Simulation summary

The reaction Ru(tmm)(CO)3 → Ru(tmm)(CO)2* + CO* (Ru(tmm)(CO)3 = tricarbonyl(trimethylenemethane)ruthenium) at a full inhibitor layer of CF3C2H4SH (bound by CF3C2H4SH → C3H4SF3* + ½ H2; 5.7 per nm²), less one molecule per cell, on clean Ru(0001) surface (A = 1.57 nm² per cell) was studied in r2SCAN+rVV10 (remark: the inhibitors move aside, over an unknown barrier; the reference layer relaxed to a lower form), where its min of the two reacting Ru-C distances at the TS equals 1.96 Å, its reacting Ru-C distance at the transition state (longer of two) equals 2.16 Å and its reacting Ru-Ru distance at the TS equals 2.65 Å. The reaction N-H* + HfCp(NMe2)3 → N-Hf(C5H5)(NMe2)2* + HNMe2 (HfCp(NMe2)3 = (cyclopentadienyl)tris(dimethylamido)hafnium) on TiN(111) fully covered by NH groups sitting where the next N atoms would be (A = 0.93 nm² per cell) was studied in optB88-vdW//r2SCAN+rVV10 (remark: not checked against measurements; the gaseous product is hardly bound there), where its energy of the adsorbed products relative to the separated reactants equals 0.32 eV. The reaction MoO2Cl2 → MoO2Cl* + Cl* at a full inhibitor layer of butanethiol (bound by BuSH + OH* → C4H9S* + H2O; 3.8 per nm²), less one molecule per cell, on hydroxylated monoclinic HfO2(-111), with 2.3 terminal OH and 2.3 bridging OH per nm² (1.31 nm² cell) was studied in optB88-vdW//r2SCAN+rVV10 (remark: not checked against measurements; in the adsorbed product the ligand only bridges to the surface), where its energy of the adsorbed products relative to the separated reactants equals -1.72 eV. Within r2SCAN+rVV10, bis(ethylcyclopentadienyl)ruthenium adsorbed on a full inhibitor layer of phenol (bound by phenol + OH* → C6H5O* + H2O; 4.1 per nm²), less one molecule per cell, on a-SiO2 (4.1 OH/nm²) (A = 1.45 nm² per cell) (remark: one patch of a glass that a learned potential made; the slab has a lower form) is found to have a shortest C–H distance between the molecule and an inhibitor (C in the molecule, H in the inhibitor) of 2.50 Å, a precursor Ru height above the top non-hydrogen atom of the undisturbed layer of 0.1 Å and a net Bader charge of the adsorbed molecule of 0.02 e.